Simulation summary

Ag6SiCrO8 (space group R3), on the lattice of Ag6SiMoO8 by PBEsol+U (remark: doubtful: it relaxed to a cell whose proportions differ from the given one's by over 8%) → computed smallest direct gap 0.836 eV
S1 Se3 Sn2 (space group No. 10) by HSE06@PBE (remark: doubtful) → computed smallest direct gap 1.359 eV